DFT results

Crystal; Symmetry; System; Method; Theoretical bandgap energy [eV]
antiperovskite Ti₃AlN; -; +3% biaxial strain in the (111) plane, other dimensions held; HSE06; 0.00
C₈H₇ClO₂Ru; P1̄, triclinic; +3% biaxial strain in the (001) plane, other dimensions held; HSE06+D3(BJ); 4.00